Computed values

compound & symmetry & theory & result \\
\hline
C11H15NO & P-1 & r2SCAN+rVV10 & modulus of the nitrogen nuclear quadrupole coupling e²Qq/h 3.57 MHz; highest N NQR frequency 3.02 MHz \\
trigonal potassium manganese scandium fluoride (KMnScF₆) & P-31c, #163 & r2SCAN+U & modulus of the manganese nuclear quadrupole coupling e²Qq/h 15.6 MHz; highest Mn NQR frequency 4.68 MHz; principal component of the electric field gradient at the scandium site 1.36 ×10²¹ V/m²; electric field gradient asymmetry η at the scandium nucleus 0.00; modulus of the scandium nuclear quadrupole coupling e²Qq/h 7.23 MHz; highest Sc NQR frequency 1.55 MHz \\
TaVGe & P-62m & r2SCAN & modulus of the vanadium nuclear quadrupole coupling e²Qq/h 2.75 MHz; highest V NQR frequency 0.581 MHz \\
Rb2KVS4 & Pmmn & r2SCAN+rVV10 & modulus of the potassium nuclear quadrupole coupling e²Qq/h 1.32 MHz; highest K NQR frequency 0.661 MHz; principal component of the electric field gradient at the vanadium site 1.19 ×10²¹ V/m²; electric field gradient asymmetry η at the vanadium nucleus 0.49; modulus of the vanadium nuclear quadrupole coupling e²Qq/h 1.49 MHz; highest V NQR frequency 0.311 MHz \\
tetragonal Cl₁₀K₃NRe₂ & I4/mmm, #139 & r2SCAN+rVV10 & modulus of the nitrogen nuclear quadrupole coupling e²Qq/h 2.69 MHz; highest N NQR frequency 2.02 MHz \\
monoclinic BiF₃IRb & C2/m, #12 & r2SCAN & modulus of the bismuth nuclear quadrupole coupling e²Qq/h 350 MHz; highest Bi NQR frequency 54.1 MHz; principal component of the electric field gradient at the iodine site -5.34 ×10²¹ V/m²; electric field gradient asymmetry η at the iodine nucleus 0.59; modulus of the iodine nuclear quadrupole coupling e²Qq/h 88.9 MHz; highest I NQR frequency 25.2 MHz \\
triclinic C₁₈H₁₆Cl₂N₄O₂S₂ & P-1, #2 & r2SCAN+rVV10 & modulus of the sulfur nuclear quadrupole coupling e²Qq/h 34.4 MHz; highest S NQR frequency 18.7 MHz; principal component of the electric field gradient at the chlorine site 34.8 ×10²¹ V/m²; electric field gradient asymmetry η at the chlorine nucleus 0.14; modulus of the chlorine nuclear quadrupole coupling e²Qq/h 68.7 MHz; highest Cl NQR frequency 34.5 MHz \\
CaTaO2N & P21/c & r2SCAN & modulus of the nitrogen nuclear quadrupole coupling e²Qq/h 1.58 MHz; highest N NQR frequency 1.35 MHz \\